Calculated properties

[r2SCAN] K2SnO3 (space group Cmc21): electronic dielectric constant = 2.94, frequency of the lowest-lying optic mode at the zone centre = 85 1/cm, frequency of the highest optical mode at the Γ point (LO–TO splitting included) = 712 1/cm, mean infrared-active phonon frequency = 159 1/cm
[r2SCAN+rVV10] Sc2CI2 (space group P-3m1): average volume per atom = 23 Å³/atom
[r2SCAN+rVV10] K3AuS2 (space group R-3c): average volume per atom = 31 Å³/atom
[Boltzmann equation in r2SCAN+rVV10, with I's mass set to 79.9] TaOI2 (space group C2/m, no. 12), temperature: 300, mass of: I, mass: 79.9: directionally averaged κ_L at 300 K from the r2SCAN phonon BTE with one element's mass altered = 12.88 W/m·K, r2SCAN Boltzmann-transport lattice thermal conductivity κ_l along the best-conducting direction at 300 K after mass substitution on one element = 23.45 W/m·K, lattice thermal conductivity along the least conductive direction at 300 K (BTE, r2SCAN, one element's atomic mass modified) = 1.00 W/m·K, lattice thermal conductivity anisotropy κ_max/κ_min at 300 K with one element's mass changed (BTE, r2SCAN) = 23.34, mean phonon thermal conductivity of the isotopically pure crystal at 300 K from the Boltzmann transport equation in r2SCAN, with the mass of one element altered = 12.88 W/m·K, average phonon linewidth-to-frequency ratio at 300 K from the r2SCAN Boltzmann transport equation with the mass of one element modified = 1.0 %
[r2SCAN] manganese chromium oxide (Mn2CrO6) (space group P-31m, no. 162): formation energy from the elements = -2.0 eV per atom
[r2SCAN+rVV10] Sr2Ag intermetallic (space group I4/mmm, no. 139): magnetization M = 0.0 μB per atom
[r2SCAN+rVV10] TaSbBrF7 (space group P1): formation energy from the elements = -2.8 eV per atom
[mBJ] chalcopyrite AgFeSe2 (space group I-42d): band gap calculated with the modified Becke–Johnson potential = 1.01 eV [measured: band gap 0.23 eV (chalcopyrite)]
[r2SCAN] Ag2Nb3TeS6 (space group Amm2, no. 38): density = 5.70 g cm⁻³, energy relative to competing phases = -27 meV atom⁻¹, atomization energy per atom = 4.72 eV per atom, density of states at the Fermi level = 0.33 per eV per atom
[HSE06] cesium aluminum oxide (CsAlO2) (space group Immm, no. 71): theoretical VBM–CBM gap = 5.3 eV
[r2SCAN] Y2MgTlPb2 intermetallic (space group Immm, no. 71): average volume per atom = 27 Å³/atom
[r2SCAN] Zr2CoCuSn2 (space group P3m1): localized surface plasmon resonance quality factor −ε_1/ε_2 at 633 nm = 0.00, optical reflectance for 633 nm light = 50 %, light transmittance τ_v for a 10-nm-thick layer = 20 %